Calculated properties

With r2SCAN, we obtain for B$_2$SbAs in #8 (Cm order with 44% unlike pairs) a formation energy from the elements of 0.18 eV per atom.
Calculations on GaIn$_3$P$_2$Sb$_2$ in #38 with LDA (remark: doubtful: it includes the strain energy of another functional's geometry) yield a formation energy from the elements of -0.10 eV per atom.
With r²SCAN+SOC, we obtain for AlMoVGe$_3$ in #8 a formation energy from the elements of -0.12 eV per atom.
Calculations on AuNi$_4$Hf in #216 with AM05 yield a formation energy from the elements of -0.48 eV per atom.
Calculations on In$_3$Cu$_4$Ni in #156 with SCAN+rVV10 (remark: doubtful: it includes the strain energy of another functional's geometry) yield a formation energy from the elements of 0.30 eV per atom.
With PBEsol, we obtain for LiSbO3 in R-3c a formation energy from the elements of -1.70 eV per atom.
With PBEsol, we obtain for Mg3MnN2O in P4/mmm a formation energy from the elements of -1.15 eV per atom.
Calculations on K$_2$TeAt$_6$ in #87 with r²SCAN+rVV10 (remark: doubtful: it includes the strain energy of another functional's geometry) yield a formation energy from the elements of -0.94 eV per atom.